HSE06 on r2SCAN geometries predicts that a Zn atom (bonded to 4 O; 2.41 Å from the defect) at interstitial H (charge -1; as a hydroxyl; nearest metals Zn at 2.4 Å, Zn at 2.4 Å, Zn at 2.6 Å, Zn at 2.8 Å and In at 2.9 Å) in a-InZnO (In:Zn = 1:5) (remark: such values missed their lab check; a learned potential made the glass; it may ionize in a larger cell; metals trap two of the electrons, and in HSE06 such forms are almost never as stable as charge +1) has a quadrupole coupling C_Q of ⁶⁷Zn of -19.8 MHz. r2SCAN gives a Zn atom (neighbours O at 1.99, 2.02 and 2.04 Å; H at 1.58 Å; nearest metal Zn at 2.80 Å; 1.58 Å from the defect) at interstitial H (charge -1; as H on metal; nearest metals Zn at 1.6 Å, Zn at 1.8 Å, Ga at 3.2 Å, Ga at 3.4 Å and Zn at 3.5 Å) in a-GaZnO (Ga:Zn = 1:2) (remark: such values missed their lab check; a learned potential made the glass; usually not the lowest form at this charge; includes a lasting rearrangement of the glass) a quadrupole coupling C_Q of ⁶⁷Zn of 29.2 MHz and a field-gradient asymmetry η of 0.66. HSE06 on r2SCAN geometries gives a Zn atom (bonded to 5 O; to 4 O without the defect; 3.57 Å from the defect) at interstitial H (charge -1; as a hydroxyl; nearest metals Zn at 2.4 Å, Zn at 2.6 Å, Zn at 2.7 Å, Zn at 2.7 Å and Zn at 2.7 Å) in a-GaZnO (Ga:Zn = 1:5) (remark: such values missed their lab check; a learned potential made the glass; metals trap two of the electrons, and in HSE06 such forms are almost never as stable as charge +1; includes a lasting rearrangement of the glass) a quadrupole coupling C_Q of ⁶⁷Zn of 23.5 MHz.